DFT results

With r2SCAN, we obtain for PdPt5Sb2 (space group Pbam) an ωp of 3.63 eV, a root-mean-square Fermi velocity of 4.27 ×10⁵ m/s, a resistivity–mean free path product (ρλ) of 16.7 ×10⁻¹⁶ Ω m², a smallest principal plasma frequency of 3.40 eV, a plasma frequency along the direction where it is highest of 4.04 eV and a ρ0λ along the best axis of 12.4 ×10⁻¹⁶ Ω m².
With r2SCAN, we obtain for In₃ZnAg₄Ba₂ (space group #115) an ωp of 4.16 eV, a root-mean-square Fermi velocity of 4.98 ×10⁵ m/s, a resistivity–mean free path product (ρλ) of 15.7 ×10⁻¹⁶ Ω m², a smallest principal plasma frequency of 3.75 eV, a plasma frequency along the direction where it is highest of 4.36 eV and a ρ0λ along the best axis of 13.7 ×10⁻¹⁶ Ω m².
With r2SCAN, we obtain for Zn₂Pd₈Se (space group #71) an ωp of 3.72 eV, a root-mean-square Fermi velocity of 4.71 ×10⁵ m/s, a resistivity–mean free path product (ρλ) of 17.6 ×10⁻¹⁶ Ω m², a smallest principal plasma frequency of 3.49 eV, a plasma frequency along the direction where it is highest of 4.02 eV and a ρ0λ along the best axis of 16.1 ×10⁻¹⁶ Ω m².
Calculations on PdNiLa₂Ge₄ (space group #38) with r2SCAN yield an ωp of 4.13 eV, a root-mean-square Fermi velocity of 5.58 ×10⁵ m/s, a resistivity–mean free path product (ρλ) of 17.0 ×10⁻¹⁶ Ω m², a smallest principal plasma frequency of 2.83 eV, a plasma frequency along the direction where it is highest of 4.65 eV and a ρ0λ along the best axis of 13.3 ×10⁻¹⁶ Ω m².
With r2SCAN, we obtain for AuAgYbSi₂ (space group #119) an ωp of 4.55 eV, a root-mean-square Fermi velocity of 6.08 ×10⁵ m/s, a resistivity–mean free path product (ρλ) of 14.7 ×10⁻¹⁶ Ω m², a smallest principal plasma frequency of 4.32 eV, a plasma frequency along the direction where it is highest of 4.97 eV and a ρ0λ along the best axis of 12.1 ×10⁻¹⁶ Ω m².
With r2SCAN+rVV10, we obtain for ULiKSe₃ (space group #11) an ωp of 0.60 eV, a root-mean-square Fermi velocity of 0.80 ×10⁵ m/s, a resistivity–mean free path product (ρλ) of 172 ×10⁻¹⁶ Ω m², a smallest principal plasma frequency of 0.06 eV, a plasma frequency along the direction where it is highest of 0.98 eV and a ρ0λ along the best axis of 86.5 ×10⁻¹⁶ Ω m².
Calculations on Ca2PdAuP2 (space group P-6m2) with r2SCAN yield an ωp of 4.13 eV, a root-mean-square Fermi velocity of 8.89 ×10⁵ m/s, a resistivity–mean free path product (ρλ) of 25.9 ×10⁻¹⁶ Ω m², a smallest principal plasma frequency of 0.20 eV, a plasma frequency along the direction where it is highest of 5.05 eV and a ρ0λ along the best axis of 17.3 ×10⁻¹⁶ Ω m².
Calculations on IrMn₃La₂Si₄ (space group #115) with r2SCAN yield an ωp of 2.00 eV, a root-mean-square Fermi velocity of 2.63 ×10⁵ m/s, a resistivity–mean free path product (ρλ) of 35.0 ×10⁻¹⁶ Ω m², a smallest principal plasma frequency of 1.96 eV, a plasma frequency along the direction where it is highest of 2.06 eV and a ρ0λ along the best axis of 34.5 ×10⁻¹⁶ Ω m².
Calculations on EuVP₂O₈ (space group #12) with r2SCAN+U yield an ωp of 0.51 eV, a root-mean-square Fermi velocity of 0.37 ×10⁵ m/s, a resistivity–mean free path product (ρλ) of 82.1 ×10⁻¹⁶ Ω m², a smallest principal plasma frequency of 0.29 eV, a plasma frequency along the direction where it is highest of 0.68 eV and a ρ0λ along the best axis of 52.5 ×10⁻¹⁶ Ω m².
Calculations on Pt₅BaSi₁₂ (space group #12) with r2SCAN yield an ωp of 2.22 eV, a root-mean-square Fermi velocity of 4.13 ×10⁵ m/s, a resistivity–mean free path product (ρλ) of 47.4 ×10⁻¹⁶ Ω m², a smallest principal plasma frequency of 0.89 eV, a plasma frequency along the direction where it is highest of 2.83 eV and a ρ0λ along the best axis of 31.2 ×10⁻¹⁶ Ω m².
With r2SCAN, we obtain for Ti₃C₂P (space group #194) an ωp of 4.09 eV, a root-mean-square Fermi velocity of 4.45 ×10⁵ m/s, a resistivity–mean free path product (ρλ) of 13.5 ×10⁻¹⁶ Ω m², a smallest principal plasma frequency of 3.29 eV, a plasma frequency along the direction where it is highest of 4.44 eV and a ρ0λ along the best axis of 11.3 ×10⁻¹⁶ Ω m².
With r2SCAN, we obtain for Ga₂CuPt₉ (space group #123) an ωp of 4.84 eV, a root-mean-square Fermi velocity of 3.87 ×10⁵ m/s, a resistivity–mean free path product (ρλ) of 9.00 ×10⁻¹⁶ Ω m², a smallest principal plasma frequency of 4.28 eV, a plasma frequency along the direction where it is highest of 5.10 eV and a ρ0λ along the best axis of 8.07 ×10⁻¹⁶ Ω m².
Calculations on Sn₃AgPd₄Ca₂ (space group #115) with r2SCAN yield an ωp of 5.03 eV, a root-mean-square Fermi velocity of 6.93 ×10⁵ m/s, a resistivity–mean free path product (ρλ) of 13.8 ×10⁻¹⁶ Ω m², a smallest principal plasma frequency of 4.02 eV, a plasma frequency along the direction where it is highest of 5.46 eV and a ρ0λ along the best axis of 11.3 ×10⁻¹⁶ Ω m².
Calculations on Ir₃RuCo (space group #12) with r2SCAN yield an ωp of 5.45 eV, a root-mean-square Fermi velocity of 4.19 ×10⁵ m/s, a resistivity–mean free path product (ρλ) of 7.58 ×10⁻¹⁶ Ω m², a smallest principal plasma frequency of 4.48 eV, a plasma frequency along the direction where it is highest of 6.55 eV and a ρ0λ along the best axis of 5.61 ×10⁻¹⁶ Ω m².
With r2SCAN, we obtain for Rh4ZnAl3 (space group I4/mmm) an ωp of 4.86 eV, a root-mean-square Fermi velocity of 8.00 ×10⁵ m/s, a resistivity–mean free path product (ρλ) of 19.8 ×10⁻¹⁶ Ω m², a smallest principal plasma frequency of 4.69 eV, a plasma frequency along the direction where it is highest of 4.94 eV and a ρ0λ along the best axis of 19.3 ×10⁻¹⁶ Ω m².
With r2SCAN, we obtain for Mn₂CrV₃ (space group #123) an ωp of 4.34 eV, a root-mean-square Fermi velocity of 4.93 ×10⁵ m/s, a resistivity–mean free path product (ρλ) of 14.0 ×10⁻¹⁶ Ω m², a smallest principal plasma frequency of 4.14 eV, a plasma frequency along the direction where it is highest of 4.44 eV and a ρ0λ along the best axis of 13.0 ×10⁻¹⁶ Ω m².
With r2SCAN, we obtain for ZrHfAsP (space group #186) an ωp of 3.04 eV, a root-mean-square Fermi velocity of 5.22 ×10⁵ m/s, a resistivity–mean free path product (ρλ) of 30.2 ×10⁻¹⁶ Ω m², a smallest principal plasma frequency of 2.37 eV, a plasma frequency along the direction where it is highest of 3.32 eV and a ρ0λ along the best axis of 26.1 ×10⁻¹⁶ Ω m².
Calculations on AlIn₂Sc (space group #123) with r2SCAN yield an ωp of 5.90 eV, a root-mean-square Fermi velocity of 8.07 ×10⁵ m/s, a resistivity–mean free path product (ρλ) of 12.6 ×10⁻¹⁶ Ω m², a smallest principal plasma frequency of 5.69 eV, a plasma frequency along the direction where it is highest of 6.00 eV and a ρ0λ along the best axis of 12.2 ×10⁻¹⁶ Ω m².
With r2SCAN, we obtain for Sn₃Lu₅ (space group #193) an ωp of 1.96 eV, a root-mean-square Fermi velocity of 2.69 ×10⁵ m/s, a resistivity–mean free path product (ρλ) of 39.1 ×10⁻¹⁶ Ω m², a smallest principal plasma frequency of 1.89 eV, a plasma frequency along the direction where it is highest of 2.09 eV and a ρ0λ along the best axis of 31.9 ×10⁻¹⁶ Ω m².
With r2SCAN, we obtain for TaLaGe₃ (space group #194) an ωp of 3.41 eV, a root-mean-square Fermi velocity of 4.31 ×10⁵ m/s, a resistivity–mean free path product (ρλ) of 21.3 ×10⁻¹⁶ Ω m², a smallest principal plasma frequency of 3.22 eV, a plasma frequency along the direction where it is highest of 3.75 eV and a ρ0λ along the best axis of 18.0 ×10⁻¹⁶ Ω m².
Calculations on AuPd₂Sr₈ (space group #12) with r2SCAN yield an ωp of 2.10 eV, a root-mean-square Fermi velocity of 3.25 ×10⁵ m/s, a resistivity–mean free path product (ρλ) of 39.8 ×10⁻¹⁶ Ω m², a smallest principal plasma frequency of 2.01 eV, a plasma frequency along the direction where it is highest of 2.21 eV and a ρ0λ along the best axis of 38.1 ×10⁻¹⁶ Ω m².
Calculations on InCo₂Sc₂ (space group #71) with r2SCAN yield an ωp of 3.11 eV, a root-mean-square Fermi velocity of 3.13 ×10⁵ m/s, a resistivity–mean free path product (ρλ) of 17.6 ×10⁻¹⁶ Ω m², a smallest principal plasma frequency of 2.06 eV, a plasma frequency along the direction where it is highest of 3.94 eV and a ρ0λ along the best axis of 12.0 ×10⁻¹⁶ Ω m².
Calculations on Y₆Si₂AsS₃ (space group #12) with r2SCAN yield an ωp of 3.27 eV, a root-mean-square Fermi velocity of 7.29 ×10⁵ m/s, a resistivity–mean free path product (ρλ) of 33.9 ×10⁻¹⁶ Ω m², a smallest principal plasma frequency of 3.10 eV, a plasma frequency along the direction where it is highest of 3.40 eV and a ρ0λ along the best axis of 30.5 ×10⁻¹⁶ Ω m².
Calculations on Sr2Pt2GaAl (space group Ibam) with r2SCAN yield an ωp of 4.59 eV, a root-mean-square Fermi velocity of 5.61 ×10⁵ m/s, a resistivity–mean free path product (ρλ) of 14.2 ×10⁻¹⁶ Ω m², a smallest principal plasma frequency of 2.14 eV, a plasma frequency along the direction where it is highest of 5.44 eV and a ρ0λ along the best axis of 10.4 ×10⁻¹⁶ Ω m².
Calculations on NbTi₂HfC₄ (space group #10) with r2SCAN yield an ωp of 5.13 eV, a root-mean-square Fermi velocity of 7.10 ×10⁵ m/s, a resistivity–mean free path product (ρλ) of 13.4 ×10⁻¹⁶ Ω m², a smallest principal plasma frequency of 5.05 eV, a plasma frequency along the direction where it is highest of 5.24 eV and a ρ0λ along the best axis of 12.9 ×10⁻¹⁶ Ω m².
Calculations on Co₄VHf (space group #216) with r2SCAN yield an ωp of 2.99 eV, a root-mean-square Fermi velocity of 2.34 ×10⁵ m/s, a resistivity–mean free path product (ρλ) of 14.4 ×10⁻¹⁶ Ω m² and a current spin polarisation P of -8 %.
Calculations on IrMnSrAs₂ (space group #119) with r2SCAN yield an ωp of 2.49 eV, a root-mean-square Fermi velocity of 3.30 ×10⁵ m/s, a resistivity–mean free path product (ρλ) of 27.9 ×10⁻¹⁶ Ω m², a smallest principal plasma frequency of 2.08 eV, a plasma frequency along the direction where it is highest of 2.66 eV and a ρ0λ along the best axis of 24.4 ×10⁻¹⁶ Ω m².
Calculations on YSc5Ni6 (space group Cmmm) with r2SCAN yield an ωp of 5.63 eV, a root-mean-square Fermi velocity of 5.51 ×10⁵ m/s, a resistivity–mean free path product (ρλ) of 8.74 ×10⁻¹⁶ Ω m², a smallest principal plasma frequency of 5.50 eV, a plasma frequency along the direction where it is highest of 5.73 eV and a ρ0λ along the best axis of 8.52 ×10⁻¹⁶ Ω m².
Calculations on Pt₃Fe (space group #12) with r2SCAN yield an ωp of 4.99 eV, a root-mean-square Fermi velocity of 4.10 ×10⁵ m/s, a resistivity–mean free path product (ρλ) of 8.87 ×10⁻¹⁶ Ω m², a smallest principal plasma frequency of 3.45 eV, a plasma frequency along the direction where it is highest of 6.99 eV and a ρ0λ along the best axis of 4.86 ×10⁻¹⁶ Ω m².
Calculations on AlAuCuPd (space group #216) with r2SCAN yield an ωp of 8.66 eV, a root-mean-square Fermi velocity of 11.6 ×10⁵ m/s and a resistivity–mean free path product (ρλ) of 7.60 ×10⁻¹⁶ Ω m².
With r2SCAN, we obtain for Al₂Ba₃ (space group #65) an ωp of 2.23 eV, a root-mean-square Fermi velocity of 3.26 ×10⁵ m/s, a resistivity–mean free path product (ρλ) of 35.2 ×10⁻¹⁶ Ω m², a smallest principal plasma frequency of 1.87 eV, a plasma frequency along the direction where it is highest of 2.63 eV and a ρ0λ along the best axis of 24.4 ×10⁻¹⁶ Ω m².
Calculations on Ga₁₁In₁₇Ag (space group #8) with r2SCAN yield an ωp of 3.74 eV, a root-mean-square Fermi velocity of 5.80 ×10⁵ m/s, a resistivity–mean free path product (ρλ) of 22.2 ×10⁻¹⁶ Ω m², a smallest principal plasma frequency of 3.49 eV, a plasma frequency along the direction where it is highest of 3.94 eV and a ρ0λ along the best axis of 20.0 ×10⁻¹⁶ Ω m².